Calculated properties

cubic Pb2HoAl3O8 [Pn-3m] was studied in r2SCAN, where its K equals 110 GPa.
Within r2SCAN, trigonal Y6Al2SiS14 [P3] is found to have a K of 65.8 GPa.